Computed values

harmonic transition-state theory on RPBE//rev-vdW-DF2 predicts that the reaction (CH3)2NNH2* → N(CH3)2* + NH2* on Mo(110) precovered with 1.1 PhMe per nm² (1.75 nm² cell) (remark: may be too fast, as any rise to the separated fragments isn't counted) has a log10 of the forward rate constant in s⁻¹ at 200 °C of 10.7, a log10 of the forward rate constant in s⁻¹ at 300 °C of 11.2 and a log10 of the forward rate constant in s⁻¹ at 400 °C of 11.6.
harmonic transition-state theory on optB88-vdW//rev-vdW-DF2 gives the reaction Cu(hfac)(cod)* → Cu(cyclo[CH2CH2CHCHCH2CHCHCH])(hfac)* + H* on Al/Cu-terminated θ-CuAl2(101) (cod: 1,5-cyclooctadiene, hfac: hexafluoroacetylacetonate) (remark: the same calculation in rev-vdW-DF2 missed its lab check on barriers; it probably has a faster way to split; further bonds break past the saddle) a log10 of the forward rate constant in s⁻¹ at 200 °C of 1.6, a log10 of the forward rate constant in s⁻¹ at 300 °C of 3.6, a log10 of the forward rate constant in s⁻¹ at 400 °C of 5.0 and a log10 of the reaction probability per gas-surface collision at 300 °C of 0.0.
harmonic transition-state theory on optB88-vdW//rev-vdW-DF2 gives the reaction HCOOH* → HCOO* + H* on Ru(10-15) precovered with 2.4 Me-amd per nm² (1.69 nm² cell, Me-amd: N,N'-dimethylacetamidinate) (remark: the same calculation in rev-vdW-DF2 missed its lab check on clean surfaces' barriers) a log10 of the forward rate constant in s⁻¹ at 200 °C of 11.8, a log10 of the forward rate constant in s⁻¹ at 300 °C of 12.1, a log10 of the forward rate constant in s⁻¹ at 400 °C of 12.3 and a 300 °C reverse rate constant per site at unit coverages, log10(k/s⁻¹) of 1.4.
harmonic transition-state theory on rev-vdW-DF2 gives bond scission in SiClN(CH3)2* to give N(CH3)2* and SiCl* on NiSi(010) with a mixed Ni–Si termination (axis convention b < a < c) (remark: this method missed its lab check on barriers) a log10 of the forward rate constant in s⁻¹ at 200 °C of 10.3, a log10 of the forward rate constant in s⁻¹ at 300 °C of 10.9, a log10 of the forward rate constant in s⁻¹ at 400 °C of 11.2 and a 300 °C reverse rate constant per site at unit coverages, log10(k/s⁻¹) of 11.4.
harmonic transition-state theory on r²SCAN+rVV10//rev-vdW-DF2 predicts that the reaction Sc(N(CH3)2)3* → Sc(N(CH3)2)2* + N(CH3)2* on Sc/Si-terminated ScSi(010) (axes c < a < b) (remark: the same calculation in rev-vdW-DF2 missed its lab check on barriers) has a log10 of the forward rate constant in s⁻¹ at 200 °C of 2.3, a log10 of the forward rate constant in s⁻¹ at 300 °C of 4.2, a log10 of the forward rate constant in s⁻¹ at 400 °C of 5.5, a 300 °C reverse rate constant per site at unit coverages, log10(k/s⁻¹) of 10.8 and a log10 of the reaction probability per gas-surface collision at 300 °C of 0.0.
harmonic transition-state theory on rev-vdW-DF2 gives the reaction HCO* → CO* + H* on Al/Cu-terminated η2-CuAl(001) (axes b < c < a) (remark: this method missed its lab check on barriers) a log10 of the forward rate constant in s⁻¹ at 200 °C of 6.1, a log10 of the forward rate constant in s⁻¹ at 300 °C of 7.5, a log10 of the forward rate constant in s⁻¹ at 400 °C of 8.5 and a 300 °C reverse rate constant per site at unit coverages, log10(k/s⁻¹) of 11.5.
harmonic transition-state theory on rev-vdW-DF2 gives the reaction Ir(cod)(Cp)* + O* → Ir(cod)* + cyclo[CH(O)CHCHCHCH]* on Ir(211) precovered with 7.7 O per nm² (1.82 nm² cell, cod: 1,5-cyclooctadiene) (remark: this method missed its lab check on clean surfaces' barriers; the path may rise further; the barrier may be too low, as DFT didn't follow the whole path; only an estimate, as no saddle converged; may be too fast, as any rise to the separated fragments isn't counted) a 200 °C forward rate constant per site at unit coverages, log10(k/s⁻¹) of -2.0, a 300 °C forward rate constant per site at unit coverages, log10(k/s⁻¹) of 0.6 and a 400 °C forward rate constant per site at unit coverages, log10(k/s⁻¹) of 2.5.
harmonic transition-state theory on optB88-vdW//rev-vdW-DF2 gives the Si2Cl6* → 2SiCl3* step on Si-terminated NbSi2(10-12) + 3.9 Si/nm² (1.53 nm² cell) (remark: the same calculation in rev-vdW-DF2 missed its lab check on clean surfaces' barriers; the search may have missed a lower arrangement of the layer; DFT didn't follow the whole path) a log10 of the forward rate constant in s⁻¹ at 200 °C of 8.0, a log10 of the forward rate constant in s⁻¹ at 300 °C of 8.7, a log10 of the forward rate constant in s⁻¹ at 400 °C of 9.2 and a log10 of the reaction probability per gas-surface collision at 300 °C of -2.1.
harmonic transition-state theory on rev-vdW-DF2 predicts that the reaction SiHCl3* → SiHCl2* + Cl* on Ni-terminated δ-Ni2Si(100) (axes b < a < c) precovered with 5.7 Cl per nm² (1.05 nm² cell) (remark: this method missed its lab check on clean surfaces' barriers; the barrier may be too high, as the path starts above the reactants' lowest state) has a log10 of the forward rate constant in s⁻¹ at 200 °C of 3.6, a log10 of the forward rate constant in s⁻¹ at 300 °C of 5.1, a log10 of the forward rate constant in s⁻¹ at 400 °C of 6.1 and a common logarithm of the reaction probability per surface collision from the gas phase at 300 °C, layer blocking not included of -3.7.
harmonic transition-state theory on r²SCAN+rVV10//rev-vdW-DF2 gives the reaction Ni(NO)* → Ni* + NO* on Al-terminated Ni2Al3(10-11) (remark: the same calculation in rev-vdW-DF2 missed its lab check on barriers; a ligand is bound by another atom than usual) a log10 of the forward rate constant in s⁻¹ at 200 °C of 9.7, a log10 of the forward rate constant in s⁻¹ at 300 °C of 10.2 and a log10 of the forward rate constant in s⁻¹ at 400 °C of 10.6.
harmonic transition-state theory on optB88-vdW//rev-vdW-DF2 predicts that the reaction BF* + H* → HF* + B* on Pt(111) (remark: the same calculation in rev-vdW-DF2 missed its lab check on barriers; the saddle is only one stage's, and another may be higher; DFT didn't follow the whole path) has a 200 °C forward rate constant per site at unit coverages, log10(k/s⁻¹) of -12.4, a 300 °C forward rate constant per site at unit coverages, log10(k/s⁻¹) of -8.0, a 400 °C forward rate constant per site at unit coverages, log10(k/s⁻¹) of -4.9 and a 300 °C reverse rate constant per site at unit coverages, log10(k/s⁻¹) of 9.7.
harmonic transition-state theory on RPBE//rev-vdW-DF2 gives the reaction Rh(acac)(cod)* → Rh(cyclo[CH2CH2CHCHCH2CHCHCH])(acac)* + H* on Rh(211) precovered with 11.2 B per nm² (1.78 nm² cell, acac: acetylacetonate, cod: 1,5-cyclooctadiene) (remark: the surface itself rearranges; the barrier may be far too high, as the path may not begin at the reactant's lowest pose; may be too fast, as any rise to the separated fragments isn't counted; the reactant is unbound in this method, so this means little) a log10 of the forward rate constant in s⁻¹ at 200 °C of -1.3, a log10 of the forward rate constant in s⁻¹ at 300 °C of 1.2 and a log10 of the forward rate constant in s⁻¹ at 400 °C of 2.9.
harmonic transition-state theory on optB88-vdW//rev-vdW-DF2 predicts that the reaction Ti(CH3)Cl3* → TiCl3* + CH3* on Al-terminated Al3Ti(110) precovered with 5.7 C2H5 per nm² (1.4 nm² cell) (remark: the same calculation in rev-vdW-DF2 missed its lab check on clean surfaces' barriers; an adsorbed state may be short-lived; the program warned about an electronic state; the layer rearranges into a higher form than its reference, and a lower one may exist; a lower path may have been missed; only an estimate, as no saddle converged; may be too fast, as any rise to the separated fragments isn't counted) has a log10 of the forward rate constant in s⁻¹ at 200 °C of -8.8, a log10 of the forward rate constant in s⁻¹ at 300 °C of -5.1 and a log10 of the forward rate constant in s⁻¹ at 400 °C of -2.5.
harmonic transition-state theory on r²SCAN+rVV10//rev-vdW-DF2 gives the reaction NH3* + O* → NH2* + OH* on Al-terminated D023-ZrAl3(110) (remark: the same calculation in rev-vdW-DF2 missed its lab check on barriers; the barrier may be too low, as DFT didn't follow the whole path) a 200 °C forward rate constant per site at unit coverages, log10(k/s⁻¹) of 3.7, a 300 °C forward rate constant per site at unit coverages, log10(k/s⁻¹) of 5.0, a 400 °C forward rate constant per site at unit coverages, log10(k/s⁻¹) of 6.0 and a 300 °C reverse rate constant per site at unit coverages, log10(k/s⁻¹) of 1.7.
harmonic transition-state theory on rev-vdW-DF2 predicts that Hf(NH3)F* → Hf(NH3)* + F* on Hf/N-terminated HfN(100) (remark: this method missed its lab check on barriers) has a log10 of the forward rate constant in s⁻¹ at 200 °C of 0.3, a log10 of the forward rate constant in s⁻¹ at 300 °C of 2.3, a log10 of the forward rate constant in s⁻¹ at 400 °C of 3.8 and a 300 °C reverse rate constant per site at unit coverages, log10(k/s⁻¹) of 7.6.
harmonic transition-state theory on optB88-vdW//rev-vdW-DF2 gives the reaction TaI5* + Al* -> TaI4* + AlI* on aluminum-terminated Al3Ta(110) precovered with 17.2 Al/nm² (1.4 nm² cell) (remark: the same calculation in rev-vdW-DF2 missed its lab check on clean surfaces' barriers; the surface itself rearranges; close to its periodic image, so may depend on the cell's size; the barrier may be too low, as DFT didn't follow the whole path; a lower minimum lies just before the saddle; DFT didn't follow the whole path; may be too fast, as any rise to the separated fragments isn't counted) a 200 °C forward rate constant per site at unit coverages, log10(k/s⁻¹) of 9.4, a 300 °C forward rate constant per site at unit coverages, log10(k/s⁻¹) of 9.9 and a 400 °C forward rate constant per site at unit coverages, log10(k/s⁻¹) of 10.3.
harmonic transition-state theory on optB88-vdW//rev-vdW-DF2 gives the reaction AlH2(Cp)* → AlH(Cp)* + H* on Al/Rh-terminated RhAl(110) (remark: the same calculation in rev-vdW-DF2 missed its lab check on barriers; an adsorbate's ring lies on the surface, and has nearly left its metal) a log10 of the forward rate constant in s⁻¹ at 200 °C of 12.6, a log10 of the forward rate constant in s⁻¹ at 300 °C of 12.7, a log10 of the forward rate constant in s⁻¹ at 400 °C of 12.8 and a 300 °C reverse rate constant per site at unit coverages, log10(k/s⁻¹) of 12.6.
harmonic transition-state theory on RPBE//rev-vdW-DF2 gives the dissociation of adsorbed WCl6 into adsorbed WCl5 and Cl on H-covered, Si-terminated tetragonal WSi2(112) (7.2 H nm⁻²) (1.24 nm² cell) (remark: the layer rearranges into a higher form than its reference, and a lower one may exist; a ligand has nearly left the adsorbed molecule; no saddle, and the path may rise further; may be too fast, as any rise to the separated fragments isn't counted) a log10 of the forward rate constant in s⁻¹ at 200 °C of 13.0, a log10 of the forward rate constant in s⁻¹ at 300 °C of 13.1 and a log10 of the forward rate constant in s⁻¹ at 400 °C of 13.1.
harmonic transition-state theory on RPBE//rev-vdW-DF2 gives *MoCl4 → *MoCl3 + *Cl on Mo5Si3(110) (Si-terminated) (remark: a bond is so stretched that an adsorbate may be little more than its pieces; the path may not begin at the reactant's pose; it probably has a faster way to split) a log10 of the forward rate constant in s⁻¹ at 200 °C of 12.6, a log10 of the forward rate constant in s⁻¹ at 300 °C of 12.6 and a log10 of the forward rate constant in s⁻¹ at 400 °C of 12.7.
harmonic transition-state theory on rev-vdW-DF2 gives the reaction CoCl2* → CoCl* + Cl* on Co/Si-terminated CoSi(100) precovered with 3.4 N(CH3)2 per nm² (1.17 nm² cell) (remark: this method missed its lab check on clean surfaces' barriers) a log10 of the forward rate constant in s⁻¹ at 200 °C of 8.5, a log10 of the forward rate constant in s⁻¹ at 300 °C of 9.3, a log10 of the forward rate constant in s⁻¹ at 400 °C of 9.9, a 300 °C reverse rate constant per site at unit coverages, log10(k/s⁻¹) of 3.6 and a common logarithm of the reaction probability per surface collision from the gas phase at 300 °C, layer blocking not included of 0.0.
harmonic transition-state theory on r²SCAN+rVV10//rev-vdW-DF2 gives SiCl2CH2CHCH2* → SiClCH2CHCH2* + Cl* on Co/Si-terminated CoSi2(110) (remark: the same calculation in rev-vdW-DF2 missed its lab check on barriers) a log10 of the forward rate constant in s⁻¹ at 200 °C of 11.4, a log10 of the forward rate constant in s⁻¹ at 300 °C of 11.6 and a log10 of the forward rate constant in s⁻¹ at 400 °C of 11.8.
harmonic transition-state theory on rev-vdW-DF2 predicts that the reaction Ni(dmap)* → Ni* + dmap* on Al-terminated NiAl(100) (dmap: 1-dimethylamino-2-propoxide) (remark: this method missed its lab check on barriers) has a log10 of the forward rate constant in s⁻¹ at 200 °C of 6.5, a log10 of the forward rate constant in s⁻¹ at 300 °C of 7.6, a log10 of the forward rate constant in s⁻¹ at 400 °C of 8.5 and a 300 °C reverse rate constant per site at unit coverages, log10(k/s⁻¹) of 9.1.
harmonic transition-state theory on rev-vdW-DF2 gives the reaction Ti(C6H6)2* → Ti(C6H6)* + C6H6* on Si-terminated C54-TiSi2(111) precovered with 5.5 I per nm² (1.82 nm² cell) (remark: this method missed its lab check on clean surfaces' barriers; DFT didn't follow the whole path; may be too fast, as any rise to the separated fragments isn't counted) a log10 of the forward rate constant in s⁻¹ at 200 °C of 9.3, a log10 of the forward rate constant in s⁻¹ at 300 °C of 9.9, a log10 of the forward rate constant in s⁻¹ at 400 °C of 10.4 and a common logarithm of the reaction probability per surface collision from the gas phase at 300 °C, layer blocking not included of 0.0.
harmonic transition-state theory on rev-vdW-DF2 gives cleavage of SiH3Cl* into SiH3* + Cl* on a Mo3Si(110) slab terminated by Si and pre-covered by 3.7 PF3 per nm² (1.35 nm² cell) (remark: this method missed its lab check on clean surfaces' barriers; the layer rearranges into a higher form than its reference, and a lower one may exist) a log10 of the forward rate constant in s⁻¹ at 200 °C of 8.6, a log10 of the forward rate constant in s⁻¹ at 300 °C of 9.3, a log10 of the forward rate constant in s⁻¹ at 400 °C of 9.8, a 300 °C reverse rate constant per site at unit coverages, log10(k/s⁻¹) of 8.4 and a common logarithm of the reaction probability per surface collision from the gas phase at 300 °C, layer blocking not included of -0.5.
harmonic transition-state theory on r²SCAN+rVV10//rev-vdW-DF2 predicts that the reaction Al(CH3)2* → Al(CH3)* + CH3* on Co(0001) (remark: the same calculation in rev-vdW-DF2 missed its lab check on barriers) has a log10 of the forward rate constant in s⁻¹ at 200 °C of 10.5, a log10 of the forward rate constant in s⁻¹ at 300 °C of 10.8, a log10 of the forward rate constant in s⁻¹ at 400 °C of 11.0 and a 300 °C reverse rate constant per site at unit coverages, log10(k/s⁻¹) of 6.3.
harmonic transition-state theory on r²SCAN+rVV10//rev-vdW-DF2 predicts that the reaction W(CH2)(CH3)5* → W(CH3)5* + CH2* on W(110) (remark: the same calculation in rev-vdW-DF2 missed its lab check on barriers) has a log10 of the forward rate constant in s⁻¹ at 200 °C of 12.3, a log10 of the forward rate constant in s⁻¹ at 300 °C of 12.5 and a log10 of the forward rate constant in s⁻¹ at 400 °C of 12.6.
harmonic transition-state theory on r²SCAN+rVV10//rev-vdW-DF2 gives the surface reaction MoF6* + Si* → MoF5* + SiF* on tetragonal MoSi2(110) with a mixed Mo/Si surface termination (remark: the same calculation in rev-vdW-DF2 missed its lab check on barriers; a lower path, on which other bonds change too, may exist; the barrier may be too low, as DFT didn't follow the whole path) a 200 °C forward rate constant per site at unit coverages, log10(k/s⁻¹) of 3.5, a 300 °C forward rate constant per site at unit coverages, log10(k/s⁻¹) of 5.2, a 400 °C forward rate constant per site at unit coverages, log10(k/s⁻¹) of 6.4 and a 300 °C reverse rate constant per site at unit coverages, log10(k/s⁻¹) of -9.3.
harmonic transition-state theory on RPBE//rev-vdW-DF2 gives PF3* → PF2* + F* on Al/Ru-terminated RuAl(110) a log10 of the forward rate constant in s⁻¹ at 200 °C of 5.2, a log10 of the forward rate constant in s⁻¹ at 300 °C of 6.6, a log10 of the forward rate constant in s⁻¹ at 400 °C of 7.6, a 300 °C reverse rate constant per site at unit coverages, log10(k/s⁻¹) of 3.7 and a log10 of the reaction probability per gas-surface collision at 300 °C of 0.0.